Calculated properties

compound & symmetry & system & method & remark & result \\
\hline
zinc-blende GaP & F-43m & S on P's site next to a vacancy of Ga, charge 0, spin 1, about C3v symmetry, nucleus: Ga with 4 P at 2.36 to 2.38 Å, 2.36 Å from the atom with the most spin, mean of 6 alike & HSE06 & rough, as it's sensitive to the k-mesh; the isotropic part lacks core polarization & principal value of A(⁶⁹Ga) closest to zero -4.45 MHz; intermediate-magnitude principal value of the ⁶⁹Ga hyperfine tensor -13.3 MHz; gallium-69 hyperfine parameter along the principal axis of strongest coupling -14.7 MHz \\
polar orthorhombic (Pca21) Hf0.5Zr0.5O2 with Tm on 12.5% of the cation sites and compensating vacancies on 3.12% of the O sites & - & stress-free, one quasi-random Hf14Zr14Tm4O62 cell, single domain, axis 1 the long one and 3 along the polarization as counted from fluorite & r²SCAN & not checked against measurements & C44 74 GPa; C55 59 GPa; C66 98 GPa \\
LaF3 (0001) surface & - & ligand transfer F* + HI → I* + HF, which hands I to a top La atom (originally bonded to 9 F), simulation cell with a 1.33 nm² cross-section parallel to the surface & rev-vdW-DF2//r2SCAN+rVV10 & not checked against measurements; other bonds change too & ΔE_rxn from the most strongly bound state found to the separated products 0.57 eV \\
single arsenic vacancy near the interface of fully strained Al0.25Ga0.75As on (001)-oriented GaAs & - & 9.2 Å into the GaAs from interface 1, at a site bonded to 4 Ga, Fermi level at the VBM of GaAs, against grey As & HISS & one site in one model; not checked against measurements & defect formation energy in charge state +3 2.99 eV; defect formation energy in charge state +2 3.27 eV; defect formation energy in charge state +1 3.34 eV; defect formation energy in charge state 0 4.35 eV; defect formation energy in charge state -1 5.26 eV \\
amorphous Ga-Zn oxide (Ga:Zn = 1:2) & - & Zn atom (bonded to 4 O; 2.77 Å from the defect) at an O vacancy holding one H (charge -1; as H on metal; the missing O was bonded to 1 Ga and 3 Zn; nearest metals Zn at 1.7 Å, Ga at 1.9 Å, Zn at 1.9 Å, Zn at 2.0 Å and Zn at 3.5 Å) & r²SCAN & such values missed their lab check; a learned potential made the glass; it may ionize in a larger cell; metals trap two of the electrons, and in HSE06 such forms are almost never as stable as charge +1 & ⁶⁷Zn quadrupole coupling constant (C_Q) 13.5 MHz; EFG tensor asymmetry 0.23 \\
gaseous Pt(OH)(hfac) & - & name: (hexafluoroacetylacetonato)(hydroxo)platinum & ωB97M-V without VV10//ωB97X-D3(BJ) & - & total dipole moment 1.75 D \\
the gas-phase reaction Ru(EtCp)(dmpd) + Si(NH2)4 → Ru(EtCp)(NH2) + Si(NH2)3(CH(C(CH2)(CH3))2) & - & second reactant: a molecular model of an amino group; surface modeled: silicon nitride; dmpd: 2,4-dimethylpentadienyl & PW6B95-D3(BJ)//ωB97X-D3(BJ) & not checked against measurements; another of the model's groups binds in the highest saddle, which may lie too low & singlet TS enthalpy at 298 K with respect to the isolated reactants (step 2 of 2) 203.2 kJ/mol \\
amorphous In-Ga-Zn oxide (In:Ga:Zn = 1:2:1) & - & O atom (bonded to 1 In, 1 Ga and 1 Zn; 3.52 Å from the defect) at interstitial H (charge +1; as a hydroxyl; nearest metals Ga at 2.4 Å, Ga at 2.5 Å, In at 2.6 Å, Ga at 2.7 Å and In at 3.0 Å) & r²SCAN & not checked against measurements; a learned potential made the glass; without the cell's charged background, about 0.2 eV higher per unit of positive charge; with the core hole its sign may differ & O 1s BE shift (initial state only) vs. mean O BE of the defect-free film 0.13 eV; initial-state O 1s core-level binding energy shift relative to the same atom in the defect-free structure 0.04 eV \\
amorphous Ga2O3 & - & O atom (bonded to 3 Ga; 2.81 Å from the defect) at an O vacancy holding one H (charge +1; as H on metal; the missing O was bonded to 3 Ga; nearest metals Ga at 1.9 Å, Ga at 2.2 Å, Ga at 2.6 Å, Ga at 2.7 Å and Ga at 2.9 Å) & LAK on r2SCAN geometries & such values missed their lab check; a learned potential made the glass & ¹⁷O NMR quadrupolar coupling parameter C_Q 3.25 MHz \\
Ni(PF3)4* → Ni(PF3)3* + PF3* on CH3CH(CH2)CH3-precovered (1.8 nm⁻²) Al/Ni-terminated NiAl(110) & - & 1.64 nm² of surface per periodic cell & RPBE//rev-vdW-DF2 & only an estimate, as no saddle converged & E_TS relative to the gas-phase reactant 2.63 eV; change in transition-state energy from the clean surface, with both energies relative to the gas 0.98 eV \\
HF-assisted oxidation of Si(OSiH3)2(SiH3)-H at its Si-H bond by H2O2 in aqueous solution (Si native oxide cluster model) & - & 3 more explicit waters, c(etchant) = 1 mol/L, etchant preassembled, oxidation in multiple steps & ωB97M-V/SMD//B3LYP-D4 & this method missed its lab check; the change with temperature is unreliable & Gibbs energy of activation at 80 °C taken as the largest increase from the reactants or any preceding minimum 140.8 kJ/mol; log10 k (Eyring, per bond, k in s⁻¹, 80 °C, 1 M preassociated etchant) -8.0 \\
amorphous InZnO_x (In/Zn = 2/1) & - & O atom (bonded to 1 In and 2 Zn at 1.91 to 2.08 Å), pristine, quenched model 8 & r²SCAN & such values missed their lab check; a learned potential made the glass & ¹⁷O NMR quadrupolar coupling parameter C_Q 5.31 MHz; EFG tensor asymmetry 0.31 \\
Pca2_1 HfO2 (100) slab in vacuum (6 cation layers) & - & polar axis ∥ c, uncapped, 1×2 cell, Hf-site Mg doping in the first subsurface cation plane, 1 Mg and 1 O vacancy per 51 Å² & r2SCAN+rVV10 & this method missed its lab check; the doped film is only metastable with the dopants in the middle; includes a rearrangement of a face with the dopants in the middle & segregation energy relative to the film centre, negative if favourable -0.629 eV per Mg \\
gaseous GaH(PH3) & - & name: hydrido(phosphine)gallium & binary-encounter-Bethe (BEB) theory on G0W0 levels//ωB97X-D3(BJ) & not checked against measurements & total electron impact ionisation cross-section at 50 eV 9.66 Å²; total electron impact ionisation cross-section at 70 eV 9.63 Å²; total electron impact ionisation cross-section at 100 eV 8.96 Å²; total electron impact ionisation cross-section at 200 eV 6.82 Å²; total electron impact ionisation cross-section at 500 eV 4.04 Å²; total electron impact ionisation cross-section at 1000 eV 2.51 Å² \\
protonolysis reaction TiBr2I2(g) + HI(g) → TiBrI3(g) + HBr(g) & - & - & PW6B95-D3(BJ)//ωB97X-D3(BJ) & the same calculation in ωB97M-V missed its lab check on transition metals' reaction enthalpies & ΔH_r(T = 298 K) 8.3 kJ/mol \\
amorphous SiO2 on amorphous InGaZnO4 & - & added N atom (bonded to 1 Si at 1.70 Å, 2 Zn at 1.95 to 2.18 Å and 1 In at 2.15 Å; 0.2 Å into the amorphous InGaZnO4 from the interface) at an O vacancy with 2 N in place of 2 O beside it (charge +2; 1.1 Å into the amorphous InGaZnO4 from the interface) in a stack & r2SCAN ΔSCF on HSE06 geometries & atoms' shifts narrowly missed their lab check; one small model of the interface; includes a wider rearrangement of the stack; an unsure alignment & N 1s BE vs. amorphous InGaZnO4 VBM (calibrated to one measured line) 394.62 eV \\
F_ad on the Se-terminated surface of free-standing monolayer WSSe (Janus 2H) & - & - & r2SCAN+rVV10 & not checked against measurements & formation energy of the neutral defect relative to gas-phase F2 -0.63 eV \\
cubic RuTi & Pm-3m & Cd diffusion by exchange with a vacancy, on the Ru sublattice, in a pair with one Ru vacancy & r²SCAN & - & Bader charge on Cd at the saddle point -0.72 e; magnetic moment of Cd at the transition state 0 Bohr magnetons; saddle-point relaxation volume 8.0 Å3; minimum Cd-Ti distance at the transition state 2.73 angstrom; minimum Cd-Ru distance at the transition state 3.02 angstrom \\
hydroxylated m-HfO2(-111) surface (OH coverage: 2.3 nm⁻² terminal, 2.3 nm⁻² bridging) & - & band of the O-H stretch of OH bonded to Hf (one mode per cell) at the reacting site before the step O-H* + O-MoO2Cl* → (O)2MoO2* + HCl (earlier: MoO2Cl2 binds at O-H and loses Cl as HCl), cell covering 1.3 square nanometres & PBEsol & not checked against measurements; other bonds also changed, which the equation doesn't show & I_IR per cell (E ⊥ surface) 8.8 km/mol \\
single Cr adatom on uncoated TiC(100) & - & - & r2SCAN+rVV10 & - & minimum adatom–C distance in the ground-state adsorption geometry 2.00 angstrom; vertical adatom height in the most favourable adsorption site, referenced to the clean surface's outermost atom 2.05 angstrom; Bader charge in the ground-state adsorption site 0.54 e; unsigned Hirshfeld spin moment of the adatom in its ground-state adsorption site 4.54 Bohr magnetons \\
tetragonal SiTa2 & I4/mcm & - & r²SCAN & not checked against measurements & bulk ballistic G/A along [001] (T = 300 K) 0.518 ×10¹⁵ S/m² \\
glassy Zr2Al2O7 & - & reaction Al-O + H2 → Al-H + H-O of one molecule with one Al-O bond, for cleavage of an individual 1.81 Å Al–O bond chosen for a low-lying transition state, target Al bearing 5 O, departing O shared by 1 Al and 2 Zr at 101° and 125° to that bond & r2SCAN+rVV10 & this method missed its lab check on reaction energies; a learned potential made the glass; other bonds change too; the search is unsure in glasses with a metal; the attacked bond doesn't fully break & ΔG of reaction at 25 °C, 1 bar per gas 1.54 eV; ΔG of reaction at 400 °C, 1 bar per gas 2.05 eV; ΔG of reaction at 900 °C, 1 bar per gas 2.73 eV \\
zinc-blende InP & F-43m & interstitial P, net spin 0 μB at charge +3 and 1 μB at charge +2 & HISS & one charge is never the lowest (negative U); this method missed its lab check & charge-state transition level (3+/2+) referenced to the VBM 0.32 eV; charge-state transition level (3+/2+) under the CBM 1.41 eV \\
HfZrO4 & Pc & Sc on Hf's site next to Sr on Hf's site, polar orthorhombic phase, Hf and Zr in alternate (001) planes, charge 0, spin 1/2, about C1 symmetry, nucleus: O with 1 O at 2.08 Å, 1 Hf at 2.10 Å, 1 Zr at 2.12 Å and 1 Sr at 2.32 Å, with the most spin & HSE06 & a lower, rearranged state exists & net p-electron spin within the atom's projector augmented-wave sphere 0.521 electrons \\